DFT results

1. PbSnS₂ (space group No. 14): GW (G0W0 from r2SCAN) calculated smallest direct gap 1.408 eV
2. Sc5Co4Sn (space group P4/mmm): MACE-MPA-0 (machine-learned potential) formation energy -0.40 eV per atom
3. (110) ordered HgS₀.₅Se₀.₅ surface (space group No. 122), film thickness 10.6 Å: DFT (LDA) (remark: doubtful: it includes the strain energy of another functional's geometry) surface energy 0.33 J/m²
4. LaNiGe₂ (space group No. 63): DFT-PBEsol density of states within about 0.2 eV of the Fermi level 0.465 states/eV per atom
5. Ta₃V₂Re₆Si (space group No. 65): DFT-PBEsol formation energy -0.32 eV per atom
6. AlSiO₃ (space group No. 162): RPA@r2SCAN formation energy -2.86 eV per atom
7. CoTi2S4 (space group C2/m): DFT-HSE06 (remark: doubtful: it includes the strain energy of another functional's geometry) formation energy -1.20 eV per atom
8. (110) Sc₃Ir₂Cu surface (space group No. 123), film thickness 6.7 Å: DFT-HSE06 work function 3.93 eV
9. (010) Cs₂WO₂F₄ surface (space group No. 12), film thickness 12.3 Å: DFT-r2SCAN surface energy 0.23 J/m²
10. ordered Sn₀.₂₅Ge₁.₇₅Te (space group No. 8): SCAN+rVV10 density of states within about 0.4 eV of the Fermi level 0.155 states/eV per atom
11. TiO (space group P-62m), Mg substituting for Ti (6-fold site), 1 in 18: SOGGA11 density of states within about 0.4 eV of the Fermi level 0.186 states/eV per atom
12. Hf₄TiCN₄ (space group No. 87), neutral Nᵢ defect, 30-atom host supercell, chemical potentials taken from the elemental phases: r2SCAN+SOC (remark: doubtful: it includes the strain energy of another functional's geometry) formation energy 2.86 eV
13. PtS₂Cl₂ (space group No. 12), 2D slab, N = 2 layers: DFT (LDA) electron affinity 6.26 eV
14. (100) Ta₄Mo₃ surface (space group No. 12), film thickness 10.1 Å: WC (remark: doubtful: it includes the strain energy of another functional's geometry) surface energy 3.28 J/m²
15. Zn₂Mo₃O₈ (space group No. 186), Sn_Mo defect, 1/6 substitution: DFT-r2SCAN (remark: doubtful: this method may have relaxed the cell to another structure than the given one) lattice constant a 5.952 Å, lattice constant c 9.987 Å, mean distance from the doped site to its 6 nearest neighbours 2.048 Å
16. ordered CdS₀.₆₂₅Te₀.₃₇₅ (space group No. 8), neutral V_Te defect (site 3 of 3), 32-atom host supercell, chemical potentials taken from the elemental phases: DFT (LDA) (remark: doubtful: it includes the strain energy of another functional's geometry) formation energy 2.59 eV
17. (101̄1) MgRh₂Bi₄ surface (space group No. 166), film thickness 11.6 Å: DFT-PBEsol (remark: doubtful) density of states within about 0.2 eV of the Fermi level 0.707 states/eV per atom
18. Ba₂YPd₃Sb₄ (space group No. 21), Pt_Pd defect (4-fold site), 1/9 substitution: r2SCAN+SOC density of states within about 0.4 eV of the Fermi level 0.355 states/eV per atom
19. AgCuAl₂S₄ (space group No. 121), Co_Al defect, 1/8 substitution: DFT-r2SCAN (remark: doubtful: the moment doesn't fit the electron count, so bands are partly filled on this k-mesh) calculated widest gap near the Fermi level 0.818 eV, calculated gap between filled and empty levels 0.000 eV
20. CaZrIr₂ (space group No. 123), neutral Zr_Ir defect, 32-site supercell: DFT-r2SCAN mean outward shift of the defect site's first shell of neighbours 0.029 Å, largest shift of a host atom 0.202 Å
21. TiRuRhAl (space group F-43m): PET-OMAD-S (machine-learned potential) shear modulus (Hill average) 116.8 GPa, Young's modulus (Hill average) 294.7 GPa, elastic constant C11 371.6 GPa, elastic constant C12 122.5 GPa, elastic constant C44 112.0 GPa, Poisson's ratio (Hill average) 0.261
22. V₂MoAl (space group No. 131): DFT-HSE06 formation energy -0.20 eV per atom
23. (101̄1) Ti₂V₄W₃ surface (space group No. 164), film thickness 10.2 Å: r2SCAN+D3(BJ) (remark: doubtful) density of states within about 0.2 eV of the Fermi level 1.000 states/eV per atom, spin polarisation near the Fermi level 1.62 %, largest spin moment on one atom 2.224 μB
24. CsNiBr₃ (space group No. 194): DFT-r2SCAN largest spin moment on one atom 1.549 μB